DFT results

Compound	System	Theory	Remark	Result
Si(100)-2×1 fully covered by Br-Si-Si-Br dimers	one impact of a neutral 15 eV Ar atom, incident along the normal, on a line that passes 0.93 Å from Br 2.1 Å above the top and 0.70 Å from Si at the top, slab at 0 K, at the moment of the greatest force on the projectile	r²SCAN molecular dynamics	one trajectory, not a mean	force felt by the impacting particle 23.3 eV/Å; separation between the projectile and its nearest Br neighbour 1.86 angstrom; projectile depth below the topmost host atom (negative if above) -3.44 angstrom; instantaneous projectile kinetic energy 4.14 eV
bare W(100) slab	one impact of a neutral 8 eV He atom, incident along the normal, on a line that passes 1.65 Å from W at the top and 1.80 Å from W at the top, slab at 0 K, at the moment of the greatest force on the projectile	r²SCAN molecular dynamics	one trajectory, not a mean	force felt by the impacting particle 14.8 eV/Å; separation between the projectile and its nearest W neighbour 1.40 angstrom; projectile depth below the topmost host atom (negative if above) 0.18 angstrom; instantaneous projectile kinetic energy 0.36 eV
bare Pt(111) slab	one impact of a neutral 6.8 eV Xe atom, incident angle 45° (0° = normal), undeflected path 1.17 Å from one Pt and 1.94 Å from a second, both in the topmost layer, sample at 0 K, frame with the highest force on the projectile	r²SCAN molecular dynamics	one trajectory, not a mean	force felt by the impacting particle 11.5 eV/Å; separation between the projectile and its nearest Pt neighbour 2.17 angstrom; projectile depth below the topmost host atom (negative if above) -1.87 angstrom; instantaneous projectile kinetic energy 2.84 eV
graphite(0001)	one impact of a neutral 48 eV Ar atom, incident along the normal, aimed at a point 0.1 Å from the middle of the widest gap between the top atoms, on a line that passes 1.32 Å from C at the top and 1.36 Å from C at the top, slab at 0 K, at the moment of the greatest force on the projectile	r²SCAN molecular dynamics	one trajectory, not a mean	force felt by the impacting particle 36.1 eV/Å; separation between the projectile and its nearest C neighbour 1.77 angstrom; projectile depth below the topmost host atom (negative if above) -0.98 angstrom; instantaneous projectile kinetic energy 22.17 eV